DFT results

Task: estimate the DFT-r2SCAN result for WNbB2 [Amm2].
Answer: ΔHf -0.63 eV per atom

Task: estimate the DFT-PBEsol result for La7RePt2 [Cmc21].
Answer: ΔHf -0.43 eV per atom

Q: What does DFT-r2SCAN give for OsU2C2 [I4/mmm]?
A: The ΔHf is -0.29 eV per atom.

Q: What does r2SCAN+rVV10 give for MgSr9Si10P20 [I-4]?
A: The ΔHf is -0.78 eV per atom.

Q: What does r2SCAN+U give for CoBaGe2O6 [Pmmm]?
A: The ΔHf is -1.83 eV per atom.

Task: estimate the DFT-r2SCAN result for IrTcHf2 [Fm-3m].
Answer: ΔHf -0.93 eV per atom

Q: What does DFT-PBE give for BeNi2Si [Fm-3m]?
A: The ΔHf is -0.52 eV per atom.

Q: What does DFT-PBE give for A15 ReMo3?
A: The ΔHf is 0.01 eV per atom.

Q: What does DFT-r2SCAN give for Rb2LiGaF6 [Fm-3m]?
A: The ΔHf is -3.09 eV per atom.

Task: estimate the DFT-r2SCAN result for spinel Sn3N4 [Fd-3m].
Answer: ΔHf 0.08 eV per atom

Q: What does DFT-r2SCAN give for infinite-layer PdLaO2?
A: The ΔHf is -2.16 eV per atom.

Q: What does r2SCAN+D4 give for HfI3 [P63/mcm]?
A: The ΔHf is -1.01 eV per atom.

Q: What does DFT-r2SCAN give for RhMgAs [F-43m]?
A: The ΔHf is -0.47 eV per atom.

Task: estimate the DFT-PBEsol result for BiSbO3 [P21/c].
Answer: ΔHf -1.29 eV per atom

Q: What does r2SCAN+rVV10 give for TiThGeO6 [Cm]?
A: The ΔHf is -3.12 eV per atom.

Q: What does DFT-PBEsol give for Os2LaSrN4 [I4/mmm]?
A: The ΔHf is -0.69 eV per atom.